Computed values

| Formula | System | Theory | Remark | Forward barrier E_a,fwd, referenced to the adsorbed reactant [eV] | Apparent activation barrier, referenced to the gas-phase reactant [eV] |
|---|---|---|---|---|---|
| reaction Ru(Me-amd)2(CO)2* → Ru(Me-amd)2(CO)* + CO* on Al-terminated RuAl(100) | Me-amd: N,N'-dimethylacetamidinate | r²SCAN+rVV10//rev-vdW-DF2 | the same calculation in rev-vdW-DF2 missed its lab check; DFT didn't follow the whole path | 0.84 | -1.40 |